AMSET in r2SCAN with spin-orbit coupling run on orthorhombic ZrHfN2I2 (space group Pmm2, No. 25), temperature: 300, carriers: holes, doping: 19 finished: mobility of holes at 300 K by AMSET = 85 cm²/(V s), Seebeck coefficient with 10¹⁹ holes per cm³ at 300 K by AMSET = 209 μV/K, peak power factor with holes at 300 K by AMSET = 5.9 μW/(cm K²)
r2SCAN, of the electrons alone, at long wavelengths run on CdHfF6 (space group R-3) finished: refractive index = 1.457, birefringence = 0.011